{"formula": "bare Ru(0001)", "case": "band of the antisymmetric Mo-O stretch of O bonded to Mo and Ru (one mode per cell) at the reacting site before the step MoO2Cl* → MoO2* + Cl* (earlier: MoO2Cl2 dissociates at its bond to Cl), 1.0 nm² cell", "xc": "PBEsol", "remark": "such values missed their lab check in r2SCAN+rVV10", "harmonic frequency [1/cm]": 745}
{"formula": "α-cristobalite SiO2(101) with 4.9 single silanols per nm²", "case": "band of the O-H stretch of OH bonded to Ge (one mode per cell) at the reacting site before the step Ge-O-H* + HfCl4 → Ge-O-HfCl3* + HCl (earlier: GeCl4 binds at O-H and loses Cl as HCl, then H2O replaces the grafted group's Cl with OH, releasing HCl (three times)), 1.6 nm² cell", "xc": "PBEsol", "remark": "such values missed their lab check in r2SCAN+rVV10", "harmonic frequency [1/cm]": 3699}
{"formula": "OH-terminated amorphous InGaZnO4 (6.9 OH nm⁻²)", "case": "band of the Ga-O stretch of O bonded to Ga and Si (mixed with the Si-O stretch of O bonded to Ga and Si; one mode per cell) at the reacting site before the step O-SiH3* + H2O → O-SiH2(OH)* + H2 (earlier: SiH3(NiPr2) binds at O-H and loses NiPr2 as HNiPr2), 1.2 nm² supercell", "xc": "r2SCAN+rVV10", "remark": "such values missed their lab check in r2SCAN+rVV10; one small patch, and a learned potential made the glass", "harmonic frequency [1/cm]": 519, "ν̃_harm with H replaced by ²H [1/cm]": 477}
{"formula": "diamond-cubic Ge", "sg": "Fd-3m, no. 227", "case": "indium–fluorine defect pair (In_Ge–F_i), at the measured lattice, charge 0, C1 but nearly Cs symmetry, local vibrational mode: the 2nd highest of 2", "xc": "r²SCAN", "remark": "the cell may be too small", "harmonic vibrational frequency [1/cm]": 308, "harmonic vibrational frequency (64-site supercell, single k-point) [1/cm]": 310}
{"formula": "clean Mo(110)", "case": "band of the in-plane vibration of H bonded to three Mo (mixed with the up-and-down vibration of H bonded to three Mo; 2 modes per cell) at the reacting site after the step NH2* → NH* + H* (earlier: NH2 is adsorbed alone), 1.1 nm² supercell", "xc": "r2SCAN+rVV10", "remark": "such values missed their lab check in r2SCAN+rVV10; the product may have lower forms", "intensity-weighted ⟨ν̃_harm⟩ [1/cm]": 788, "ν̃_harm with H replaced by ²H [1/cm]": 557}
{"formula": "hydroxylated monoclinic HfO2(-111), with 2.3 terminal OH and 2.3 bridging OH per nm²", "case": "band of the bend of OH bonded to Hf (one mode per cell) at the reacting site after the step O-H* + RuCp2 → O-Ru(C5H5)* + CpH, 1.3 nm² cell", "xc": "PBEsol", "remark": "such values missed their lab check in r2SCAN+rVV10; the product may have lower forms", "harmonic frequency [1/cm]": 724}
{"formula": "β-Si3N4(0001) with NH2 and NH coverages of 6.0 and 6.0 nm⁻²", "case": "band of the bend of NH bonded to two Si (the higher in wavenumber of 2 such; one mode per cell) at the reacting site before the step N-H* + Ru(EtCp)(dmpd) → N-Ru(EtCp)* + Hdmpd (dmpd = 2,4-dimethylpentadienyl), 1.5 nm² supercell", "xc": "PBEsol", "remark": "such values missed their lab check in r2SCAN+rVV10", "harmonic frequency [1/cm]": 1186}
{"formula": "wurtzite AlN", "sg": "P63mc, no. 186", "case": "germanium–hydrogen defect pair (Ge_Al–H_i), charge 0, Cs symmetry, local vibrational mode: the 2nd highest of 3", "xc": "PBEsol at r2SCAN's lattice", "harmonic vibrational frequency [1/cm]": 1558}
{"formula": "OH/H-terminated Si(100)-(2×1) (one of each per dimer, all OH on the same side of the dimer row)", "case": "band of the Hf-O stretch of O bonded to Hf and Si (mixed with the motion of the slab's own bonds; Si-O stretch of O bonded to Hf and Si; one mode per cell) at the reacting site after the step O-H* + Hf(NEtMe)4 → O-Hf(NEtMe)3* + HNEtMe, 1.2 nm² supercell", "xc": "PBEsol", "remark": "the product may have lower forms", "harmonic frequency [1/cm]": 457}
{"formula": "baddeleyite (ZrO2)", "case": "calcium–silicon defect pair (Ca_Zr–Si_Zr), charge -2, C1 symmetry, local vibrational mode: the highest of 3, mainly a stretch of O-Si", "xc": "RPBE at r2SCAN's lattice", "remark": "its lab check passed, but had no case like this", "harmonic vibrational frequency [1/cm]": 956}
{"formula": "wurtzite GaN", "case": "zinc–fluorine defect pair (Zn_Ga–F_i), charge 0, C1 symmetry, local vibrational mode: the highest of 2, mainly a stretch of N-F", "xc": "HSE06 at r2SCAN's lattice", "remark": "the structure may be metastable in r2SCAN; may lie within the host's longitudinal optical band", "harmonic vibrational frequency (72-site supercell, single k-point) [1/cm]": 889}
{"formula": "wurtzite ZnO", "sg": "P63mc", "case": "Ag on Zn's site next to Si on Zn's site, charge +1, C1 symmetry, local vibrational mode: the 3rd highest of 5", "xc": "HSE06 at r2SCAN's lattice", "remark": "its lab check passed, but had no case like this", "harmonic vibrational frequency [1/cm]": 833}
{"formula": "4H-SiC", "case": "magnesium incorporated on the silicon sublattice, 4H polytype, charge +1, C3v symmetry, local vibrational mode: the 3rd highest of 3, mostly of atoms other than the defect's Mg, in a phonon gap", "xc": "HSE06 at r2SCAN's lattice", "remark": "its lab check passed, but had no case like this", "harmonic vibrational frequency [1/cm]": 645}
{"formula": "bare Ir(111)", "case": "band of the bend of CH bonded to two C and Ru (mixed with the C-C stretch of CH bonded to two C and Ru; the highest in wavenumber of 6 such; 2 modes per cell) at the reacting site after the step RuCp2 → Ru(C5H5)* + C5H5*, 1.0 nm² cell", "xc": "PBEsol", "remark": "such values missed their lab check in r2SCAN+rVV10; the product may have lower forms", "intensity-weighted ⟨ν̃_harm⟩ [1/cm]": 1401}
{"formula": "rhombohedral AlLaO3", "case": "vacancy–hydrogen defect pair (Va_Al–H_i), charge -2, C1 symmetry, local vibrational mode: the only one, mainly a stretch of O-H", "xc": "r²SCAN", "remark": "the structure changed as it relaxed", "harmonic vibrational frequency [1/cm]": 3488, "harmonic wavenumber with deuterium substituted for the hydrogen atom of the defect [1/cm]": 2540, "harmonic wavenumber after ¹⁶O → ¹⁸O isotopic substitution of one oxygen atom 0.98 Å from the defect's hydrogen [1/cm]": 3476}
{"formula": "rutile SnO2", "sg": "P42/mnm", "case": "Si on Sn's site, charge 0, D2h symmetry, local vibrational mode: the 3rd highest of 3, in a phonon gap", "xc": "PBEsol at r2SCAN's lattice", "remark": "its lab check passed, but had no case like this; may lie within the host's longitudinal optical band", "harmonic vibrational frequency [1/cm]": 393}
{"formula": "clean Pt(111)", "case": "band of the antisymmetric Pt-O stretch of O bonded to three Pt (2 modes per cell) at the reacting site after the step RuO4 → RuO3* + O*, 1.1 nm² supercell", "xc": "rev-vdW-DF2", "remark": "such values missed their lab check in r2SCAN+rVV10; the product may have lower forms", "intensity-weighted ⟨ν̃_harm⟩ [1/cm]": 377}
{"formula": "2H-WSe2", "sg": "P63/mmc, no. 194", "case": "rhenium–hydrogen defect pair (Re_W–H_i), 2H polytype, at the measured lattice, charge +1, C2v symmetry, local vibrational mode: the 2nd highest of 3", "xc": "PBEsol", "harmonic vibrational frequency (72-site supercell, single k-point) [1/cm]": 1001}
{"formula": "hydroxylated hexagonal La2O3(0001), with 10.0 OH per nm²", "case": "gain peak (mostly the umbrella of CH3 bonded to Si) in the infrared difference spectrum (after less before, reacting groups only, field normal to the surface, 20 cm-1 line width) of the step O-H* + SiMe3(NMe2) → O-SiMe3* + HNMe2, 1.2 nm² cell", "xc": "r2SCAN+rVV10", "remark": "such values missed their lab check in r2SCAN+rVV10; one of several forms of this termination; the product may have lower forms", "harmonic frequency [1/cm]": 1264}
{"formula": "clean Al(111)", "case": "band of the Mo-F stretch of F bonded to Al and Mo (mixed with the Al-F stretch of F bonded to Al and Mo; the highest in wavenumber of 3 such; one mode per cell) at the reacting site after the step MoF6 → MoF5* + F*, 1.1 nm² supercell", "xc": "PBEsol", "remark": "such values missed their lab check in r2SCAN+rVV10; the product may have lower forms", "harmonic frequency [1/cm]": 378}
{"formula": "romarchite (SnO)", "case": "fluorine–hydrogen defect pair (F_O–H_i), charge +2, C1 symmetry, local vibrational mode: the 2nd highest of 3, a bend or wag of H across its bond to O", "xc": "HSE06 at r2SCAN's lattice", "harmonic vibrational frequency (72-site supercell, single k-point) [1/cm]": 1019}
{"formula": "2H-WS2", "case": "molybdenum–hydrogen defect pair (Mo_W–H_i), 2H polytype, at the measured lattice, charge -1, Cs symmetry, local vibrational mode: the 2nd highest of 4, a bend or wag of H across its bond to S", "xc": "r²SCAN", "harmonic vibrational frequency [1/cm]": 830, "harmonic wavenumber with deuterium substituted for the hydrogen atom of the defect [1/cm]": 595, "harmonic vibrational wavenumber after ³²S → ³⁴S substitution of one S atom 1.45 Å from the H of the defect [1/cm]": 829}
{"formula": "surface-hydroxylated α-Al2O3(0001) with bridge-bonded OH at an areal density of 15.3 nm⁻²", "case": "band of the Al-O stretch of OH bonded to two Al (2 modes per cell) at the reacting site after the step O-H* + Si(nPr)Cl3 → O-Si(nPr)Cl2* + HCl, 1.4 nm² supercell", "xc": "r2SCAN+rVV10", "remark": "such values missed their lab check in r2SCAN+rVV10; the product may have lower forms; less sure, as it couples to atoms that were held", "intensity-weighted ⟨ν̃_harm⟩ [1/cm]": 688}
{"formula": "sphalerite (ZnS)", "case": "interstitial hydrogen, charge -1, C2v symmetry, local vibrational mode: the 2nd highest of 3", "xc": "r²SCAN", "harmonic vibrational frequency [1/cm]": 1082, "harmonic vibrational frequency (64-site supercell, single k-point) [1/cm]": 1083, "harmonic wavenumber with deuterium substituted for the hydrogen atom of the defect [1/cm]": 772}
{"formula": "fluorinated rutile TiO2(110), with 5.2 terminal F and 5.2 bridging F per nm²", "case": "band of the Ti-F stretch of F bonded to Ti (one mode per cell), 1.1 nm² supercell", "xc": "PBEsol", "remark": "such values missed their lab check in r2SCAN+rVV10; one of several forms of this termination", "harmonic frequency [1/cm]": 757}
{"formula": "cubic GaP", "case": "tellurium–hydrogen defect pair (Te_P–H_i), charge 0, C3v symmetry, local vibrational mode: the 2nd highest of 2, a bend or wag of H across its bond to Ga, 2-fold degenerate", "xc": "HSE06 at r2SCAN's lattice", "remark": "the cell may be too small", "harmonic vibrational frequency (64-site supercell, single k-point) [1/cm]": 853}
{"formula": "bixbyite In2O3", "case": "nitrogen incorporated on the oxygen sublattice, charge +3, C1 symmetry, local vibrational mode: the only one, mainly a stretch of O-N", "xc": "r²SCAN", "remark": "its lab check passed, but had no case like this", "harmonic vibrational frequency [1/cm]": 1356, "harmonic frequency ω with nitrogen-15 substituted for the defect's nitrogen-14 atom [1/cm]": 1332, "harmonic wavenumber after ¹⁶O → ¹⁸O isotopic substitution of one oxygen atom 1.27 Å from the defect's nitrogen [1/cm]": 1321}
{"formula": "cubic GaAs", "case": "oxygen–oxygen defect pair (O_As–O_As), charge +2, C2v symmetry, local vibrational mode: the 2nd highest of 6, shared by the defect's O and O", "xc": "RPBE at r2SCAN's lattice", "harmonic vibrational frequency (64-site supercell, single k-point) [1/cm]": 375}